- Zn3Hg3SeTe5 (Pm, No. 6), Li_Hg center (site 2 of 3), 1 in 6: r²SCAN lattice constant a 6.220 Å, lattice constant b 4.397 Å, lattice constant c 13.23 Å, mean distance from the doped site to its 4 nearest neighbours 2.673 Å, change in volume per atom -1.975 %
- PdLaP (P6_3/mmc, No. 194), Zn_Pd center, 1 in 8: r²SCAN lattice constant a 4.242 Å, lattice constant c 8.159 Å, mean distance from the doped site to its 3 nearest neighbours 2.402 Å, change in volume per atom 0.305 %
- MnSrSb2 (P4/nmm, No. 129), Sn_Sb center (8-fold site), 1 in 16: r²SCAN (remark: not the ground state) lattice constant a 4.431 Å, lattice constant c 11.80 Å, mean distance from the doped site to its 8 nearest neighbours 3.316 Å, change in volume per atom 0.184 %
- Bi2Au4LaBa9 (C2/m, No. 12), middle pair: r²SCAN lattice constant a 12.80 Å, lattice constant b 15.20 Å, lattice constant c 12.76 Å, shortest distance between the two La atoms 6.403 Å
- SnSiTe3 (P-31m, No. 162): r2SCAN+rVV10 lattice constant a 7.106 Å, lattice constant c 7.191 Å, density 5.593 g/cm³, mean distance to the nearest neighbour 2.589 Å, mean spacing of the layers 7.191 Å
- Sr4GeS5 (I4, No. 79): r²SCAN (remark: doubtful: the cell's symmetry or starting geometry may have kept it from a lower structure) lattice constant a 9.417 Å, lattice constant c 6.007 Å
- Pt7Mg (Fm-3m, No. 225), Fe_Pt center (next to 12 Pt), 3.57% Fe: r²SCAN lattice constant a 7.854 Å, mean distance from the doped site to its 12 nearest neighbours 2.741 Å, change in volume per atom -0.486 %
- AgRhCa6Sr2 (Fm-3m, No. 225): r²SCAN lattice constant a 11.60 Å
- GaHgSbTe (R3m, No. 160), Se_Te center, 6.25% Se: r²SCAN lattice constant a 4.445 Å, lattice constant c 22.28 Å, mean distance from the doped site to its 4 nearest neighbours 2.678 Å, change in volume per atom -0.493 %
- CrW3 (Fm-3m, No. 225), Cr-site vanadium, 1 in 8: r²SCAN lattice constant a 6.208 Å, mean distance from the doped site to its 8 nearest neighbours 2.700 Å, change in volume per atom 0.296 %
- La12In3Ga (P4/mmm): r²SCAN lattice constant a 5.036 Å, lattice constant c 20.19 Å
- Ga3IrTa2 (P6_3/mmc, No. 194): r²SCAN lattice constant a 5.107 Å, lattice constant c 8.057 Å
- CdCu2O4 (I4_1/a, No. 88), Cl_O center, 1 in 16: r²SCAN lattice constant a 5.731 Å, lattice constant c 9.521 Å, mean distance from the doped site to its 2 nearest neighbours 2.158 Å, change in volume per atom 4.752 %
- Ni5MnSe8 (I-4m2, No. 119): PBEsol lattice constant a 6.961 Å, lattice constant c 9.840 Å
- Sn2Co (I4/mcm, No. 140), Bi_Co center, 1 in 8: r²SCAN lattice constant a 6.445 Å, lattice constant c 5.665 Å, mean distance from the doped site to its 10 nearest neighbours 3.016 Å, change in volume per atom 8.851 %
- SnBePAs (Cc, No. 9), Al_Be center, 1 in 8: r²SCAN lattice constant a 7.852 Å, lattice constant b 7.883 Å, lattice constant c 6.758 Å, mean distance from the doped site to its 4 nearest neighbours 2.399 Å, change in volume per atom 1.855 %
- ZnCd7Se5Te3 (P3m1, No. 156), P_Se center (site 3 of 5), 1 in 15: r²SCAN lattice constant a 4.379 Å, lattice constant c 29.08 Å, mean distance from the doped site to its 4 nearest neighbours 2.498 Å, change in volume per atom -0.696 %
- Ni8Cu (I4/mmm): r²SCAN lattice constant a 7.414 Å, lattice constant c 3.485 Å, density 9.242 g/cm³, mean distance to the nearest neighbour 2.445 Å, mean distance from Ni to its 12 nearest neighbours 2.467 Å
- InZnBa2 (Fm-3m, No. 225): r²SCAN lattice constant a 8.376 Å, density 5.141 g/cm³, mean distance to the nearest neighbour 3.627 Å, shortest distance between two atoms 3.627 Å
- Ru4AuAl5 (P4/mmm): r²SCAN lattice constant a 3.039 Å, lattice constant c 14.88 Å, density 8.898 g/cm³, mean distance to the nearest neighbour 2.568 Å, shortest distance between two atoms 2.493 Å
- Al2Ga3In3P8 (Pm, No. 6): r²SCAN lattice constant a 6.901 Å, lattice constant b 3.978 Å, lattice constant c 13.21 Å
- Cu3AsS4 (I-42m), Ge substituting for As, 1 in 4: r²SCAN lattice constant a 5.254 Å, lattice constant c 10.48 Å, mean distance from the doped site to its 4 nearest neighbours 2.249 Å, change in volume per atom -0.232 %
- Zn3Au4Y (R-3m, No. 166), Zr_Y center, 1 in 4: r²SCAN lattice constant a 4.409 Å, lattice constant c 25.25 Å, mean distance from the doped site to its 14 nearest neighbours 3.178 Å, change in volume per atom -1.521 %
- Cu2PtFe (I-4m2, No. 119), Pd_Pt center, 1 in 8: r²SCAN lattice constant a 3.759 Å, lattice constant c 7.232 Å, mean distance from the doped site to its 12 nearest neighbours 2.625 Å, change in volume per atom -0.098 %